At the r2SCAN meta-GGA level, CrB-type YGe [Cmcm, No. 63] (under +2.4% shear between [010] and [100]) (remark: without LO-TO splitting) shows a highest optical phonon frequency at Γ of 207 cm-1. According to r2SCAN+D3(BJ), monoclinic Hf2 S2 Se4 Zr1 [C2/m, No. 12] (remark: without LO-TO splitting) has a highest optical phonon frequency at Γ of 310 cm-1. According to r2SCAN meta-GGA, cubic zinc titanium oxide (Zn<sub>6</sub>TiO<sub>8</sub>) [Fm-3m, No. 225] (ε_[111] = -1.5%, uniaxial) (remark: without LO-TO splitting) has a highest optical phonon frequency at Γ of 633 cm-1. At the GAM level, trigonal Al1 In5 P4 Sb2 [P3m1, No. 156] (remark: without LO-TO splitting) shows a highest optical phonon frequency at Γ of 409 cm-1.